(100)-oriented β-ZrF4 surface, ligand transfer F* + SOCl2 → Cl* + SOFCl, which hands Cl to a top Zr atom (originally bonded to 6 F), 1.54 nm² cell by transition-state theory on HSE06-D3(BJ)//r²SCAN+rVV10 (remark: r2SCAN+rVV10 missed its lab check on barriers; a higher saddle may lie on the way; a lower path may exist) -> base-10 logarithm of the forward rate per unoccupied site in s⁻¹, from the gas at 1 Torr, 150 °C -4.5, base-10 logarithm of the forward rate per unoccupied site in s⁻¹, from the gas at 1 Torr, 250 °C -3.6, base-10 logarithm of the forward rate per unoccupied site in s⁻¹, from the gas at 1 Torr, 350 °C -2.9, log10 k (k in s⁻¹) at 150 °C, starting from the adsorbed state -3.1, log10 k (k in s⁻¹) at 250 °C, starting from the adsorbed state 0.0, log10 k (k in s⁻¹) at 350 °C, starting from the adsorbed state 2.0
(101) surface of α-cristobalite SiO2 with 4.9 Q³ silanols/nm², band of the O-H stretch of weakly hydrogen-bonded OH bonded to Si (the lower in wavenumber of 2 such; one mode per cell) at the reacting site before the step O-H* + Ir(MeCp)(chd) → O-Ir(chd)* + MeCpH (chd = 1,3-cyclohexadiene), 1.6 nm² cell by rev-vdW-DF2 (remark: not checked against measurements) -> integrated IR absorption intensity per cell, polarised along the surface normal 16 km/mol
clean Al(111) single-crystal surface, ordered monolayer of the thiol C12H23F3S (R-SH → RS* + ½ H2, R = 12,12,12-trifluorododecyl), 4.15 molecules per nm², 2 per cell by rev-vdW-DF2 (remark: not checked against measurements; a thicker slab binds a little more weakly) -> average reaction energy per adsorbate (uncoated surface and gas as reference, negative = favourable) -2.18 eV, energy change per unit area on reaction of the gas with the uncoated surface (negative if energy is released) -9.1 eV/nm²
zinc-blende GaAs (F-43m), As on Ga's site next to Sn on Ga's site, charge +1 by DFT-r2SCAN -> mean Bader charge per atom for 2 As atoms lying 3.9 Å from the defect center -0.67 e, mean Bader charge per atom for 2 Ga atoms lying 4.5 Å from the defect center 0.67 e, net Bader charge of one arsenic atom located 5.0 Å from the centre of the defect -0.66 e, net Bader charge of one gallium atom located 5.0 Å from the centre of the defect 0.67 e, mean Bader charge per atom for 3 As atoms lying 5.5 Å from the defect center -0.66 e
C2H5(ads) on Ru(0001) at a preadsorbed 1,5-COD coverage of 1.3 nm⁻², 1.59 nm² cell, cod: 1,5-cyclooctadiene by RPBE//rev-vdW-DF2 (remark: the same calculation in rev-vdW-DF2 missed its lab check on clean surfaces) -> reaction energy of formation from gaseous CH4 and gaseous H2 1.91 eV
AlF2 adsorbed on Al-terminated Ni2Al3(10-11) by rev-vdW-DF2 (remark: this method missed its lab check) -> formation energy, ΔE_form, using solid Al, HF gas and H2 gas as references -3.82 eV
the reaction SiF4* → SiF3* + F* on Si-terminated Mo3Si(110) precovered with 14.8 F per nm², 1.35 nm² cell by RPBE//rev-vdW-DF2 (remark: the surface itself rearranges; the layer rearranges into a lower form than its reference; the layer has a lower arrangement that the search missed; the barrier may be too high, as the path starts above the reactants' lowest state; counts from the reactant's rearranged layer; the top may be too high, as its layer is in a higher form than the reactant's; may include a further rebuilding of the surface) -> energy barrier for the surface reaction from the adsorbed initial state 3.57 eV
HCl* dissociation into Cl* and H* on N-precovered, Si-terminated tetragonal WSi2(112) (7.2 N/nm²), 1.24 nm² cell by rev-vdW-DF2 (remark: this method missed its lab check on clean surfaces' barriers; the surface itself rearranges; the saddle has no imaginary mode on a rigid slab) -> reverse reaction barrier with respect to separately adsorbed products 1.93 eV
breaking of the In–O bond in the [In(OH)3-OSi(OH)3]⁻ cluster model of indium silicate by aqueous OH⁻, 3 further explicit waters, etchant at 1 mol/L, hydrolysis by ωB97M-V/SMD//B3LYP-D4 (remark: this method missed its lab check; continuum solvation is poor at so high a charge; includes the metal's uptake of water; the metal may hold too few waters; forms with a further bridge, which can be much lower, were left out) -> Gibbs free energy change from the separated reactants to the product complex at 25 °C 2.6 kJ/mol
gas-phase dissociative electron attachment e⁻ + CoMe(CO)3 → Co(CO)3 + CH3⁻ by CCSD(T)//ωB97X-D3(BJ) (remark: not checked against measurements; some of this molecule's thresholds have a large triples correction; a ground state's spin is unsure; spin-contaminated) -> 0 K thermochemical threshold energy 2.09 eV
layered hexagonal (held flat) GaN with Zn on 8.33% of the cation sites and Hf on 8.33% of the cation sites, clamped to the wurtzite phase's (0001) plane at 0% biaxial strain, one quasi-random Ga40Zn4Hf4N48 cell by r²SCAN+rVV10 -> effective coordination number of nitrogen 3.1, average bond distance of N to its bonded neighbors 1.873 angstrom
the reactant complex of the gas-phase reaction Hf(CH3O)(MeCp)2(CH3) + HOSiH2OSiH2OH → Hf(OSiH2OSiH2OH)(CH3O)(MeCp)2 + CH4, singlet; path: direct proton transfer from the second OH; second reactant: a molecular model of a pair of neighbouring silanols; surface modeled: silica by ωB97M-V//ωB97X-D3(BJ) (remark: not checked against measurements) -> enthalpy relative to the separated reactants at 298 K -57.9 kJ/mol
a-As2Se3, one CH4 molecule, at one cell's bottleneck, centred 2.2 Å from the nearest atom of the undisturbed glass, closest contact H to As 2.57 Å by transition-state theory on r²SCAN+rVV10 (remark: not checked against measurements; a learned potential made the glass; one of the path's saddles is unconfirmed, so the barrier may be too low; a lower path may be missing; uncertain by an order of magnitude or more; a real film may be far more permeable) -> cell-specific log10 permeability (mol/(m s Pa), dilute gas, T = 25 °C) -34.9, cell-specific log10 permeability (mol/(m s Pa), dilute gas, T = 200 °C) -27.5, cell-specific log10 permeability (mol/(m s Pa), dilute gas, T = 400 °C) -23.6
clean Cu(111) surface after addition of 6.1 O/nm², recoil ejection of O from the surface, kick along the outward normal to the O atom, which has 3 O-Cu bonds to the surface and is outermost, 0.66 nm² cell at 0 K, one trajectory after a recoil of 4.79 eV by r²SCAN molecular dynamics -> kinetic energy of the oxygen atom's motion normal to the surface at 7.44 fs into the trajectory 3.40 eV, kinetic energy of the oxygen atom's motion normal to the surface at 17.3 fs into the trajectory 1.69 eV, kinetic energy of the oxygen atom's motion normal to the surface at 31.3 fs into the trajectory 0.79 eV, kinetic energy of the oxygen atom's motion normal to the surface at 49.21 fs into the trajectory 0.40 eV, kinetic energy of the oxygen atom's motion normal to the surface at 76.21 fs into the trajectory 0.22 eV
hydroxylated MgO(111) surface with 13.1 bridging OH groups per nm², C atom (in C5H5MgO3; bonded to H and 2 C; C-C 1.36 to 1.46 Å) of the adsorbed product of the step O-Mg(C5H5)* + O3 → O-Mg(C5H5O3)* (earlier: MgCp2 binds at O-H and loses Cp as CpH), coverage 1.09 per nm² by HSE06 ΔSCF on r²SCAN+rVV10 geometries (remark: its lab check passed, but had no case like this; the product may have lower forms) -> BE(C 1s) relative to E_vac of the surface prior to adsorption (single-line experimental calibration) 287.92 eV
a-InGaZnO (In:Ga:Zn = 5:1:3), Zn atom (bonded to 4 O at 1.90 to 2.26 Å), defect-free, quenched sample 5 by r²SCAN with semicore states (remark: such values missed their lab check; a learned potential made the glass) -> nuclear quadrupole coupling constant C_Q of ⁶⁷Zn 38.6 MHz
AlN, Hf at the Al position (HfAl), net spin 0 μB at charge +1 and 1 μB at charge 0 by DFT-HSE06 -> offset ΔQ of the potential energy curve minima for charge states +1 and 0 2.11 amu^½ Å, peak atomic displacement for the +1/0 charge-state pair 0.12 angstrom
amorphous gallium-zinc oxide (2:1 Ga:Zn), O atom (bonded to 3 Ga; 3.01 Å from the defect) at an O vacancy (charge 0; the missing O was bonded to 2 Ga and 1 Zn; nearest metals Ga at 1.5 Å, Ga at 1.6 Å, Zn at 1.6 Å, Zn at 3.7 Å and Ga at 3.8 Å) by LAK on r²SCAN geometries (remark: such values missed their lab check; a learned potential made the glass) -> electric quadrupole coupling constant C_Q of the O-17 nucleus 4.18 MHz
4H-SiC, Be at the C position (BeC), 4H polytype, charge +3, spin 1/2, on the quasi-cubic site of C, about C1 symmetry, nucleus: Si with 3 C at 1.82 to 1.89 Å and 1 Be at 2.24 Å, 3.4 Å from the atom with the most spin by r²SCAN on HSE06 geometries (remark: the isotropic part lacks core polarization) -> isotropic HFCC of ²⁹Si -125 MHz, axial component b of the ²⁹Si hyperfine tensor (A∥ = a + 2b) -25.4 MHz
a shorted capacitor of polar (Pca21) ZrO2 (001) between W(110) electrodes, 8 cation planes thick, bcc W strained to fit the film, abrupt single-domain model, polarization counted from cubic fluorite, with 1 O removed for each outermost cation at its top interface, polarized toward the top interface by PBEsol on r²SCAN+rVV10 geometries (remark: not checked against measurements; includes any change in the interface's reconstruction) -> energy relative to the stoichiometric interface (O2 reference at 0 K, uncorrected) 4.50 eV per O removed
(V_O + H) near the interface of GaN(0001) with overlying Al2O3, 1.1 Å into the amorphous Al2O3 from interface 1, the Ga face, (0001), of GaN against Al2O3 by DFT-HSE06 (remark: one site in one model; the passivant doesn't stay bonded at the defect; includes a wider rearrangement of the stack; this method missed its lab check) -> energy of the +3/+1 transition level relative to the valence-band edge of GaN 1.33 eV
CH3OH* → CH3* + OH* on Rh(111) precovered with 11.9 O atoms/nm², 1.01 nm² cell by harmonic transition-state theory on optB88-vdW//rev-vdW-DF2 (remark: the same calculation in rev-vdW-DF2 missed its lab check on clean surfaces' barriers) -> log10(k_1/s⁻¹), forward step, T = 200 °C -12.5, log10(k_1/s⁻¹), forward step, T = 300 °C -8.0, log10(k_1/s⁻¹), forward step, T = 400 °C -4.9, log₁₀(k_−1/s⁻¹), reverse step, per site with θ = 1 for each reacting adsorbate, T = 300 °C 0.5, log10 of the reactive sticking coefficient at 300 °C, neglecting site blocking by the layer -17.5
the aqueous cleavage of the Al-O bond of AlCl2(H2O)-OAl(OH)2(H2O) (a cluster model of Al2O3) by water, 3 further explicit waters, in pure water, hydrolysis by r²SCAN-D4/SMD//B3LYP-D4 (remark: this method missed its lab check; the change with temperature is unreliable; the metal has fewer neighbors than in many solids, so may react far more easily than its film; the metal may hold too few waters; ωB97M-V's barriers on metals are below measured ones; forms with a further bridge, which can be much lower, were left out) -> base-10 logarithm of the per-bond Eyring rate (s⁻¹) in neat water at 80 °C 5.9, base-10 logarithm of the per-bond Eyring rate (s⁻¹) in neat water at 160 °C 7.2
Si_Se in free-standing monolayer 1T-SnSe2 by DFT-HSE06 (remark: the same atoms are lower as another defect; such sites, shapes and spins missed their lab check) -> total spin magnetization for charge state 0 0.0 μB, Si–Se bond length to the nearest neighbor (q = 0) 2.30 angstrom, Q_B(Si) at q = 0 0.61 e, total spin magnetization for charge state -1 1 μB, Si–Sn bond length to the nearest neighbor (q = -1) 2.61 angstrom, Q_B(Si) at q = -1 0.01 e